PET-MAD-S 1.6 (machine-learned potential) predicts that SrAl (P63/mmc) has an E$_{form}$ of -0.2 eV per atom.
PBEsol+D3(BJ) predicts that cubic Rb$_3$Bi (Fm$\bar{3}$m) (remark: doubtful: it includes the strain energy of another functional's geometry) has an E$_{form}$ of -0.4 eV per atom.
rVV10 predicts that ZrSe2 (R-3m) has an E$_{form}$ of -1.3 eV per atom.
r²SCAN+D3(BJ)-ATM+SOC predicts that In3Ga5N4As4 (P3m1) has an E$_{form}$ of -0.1 eV per atom.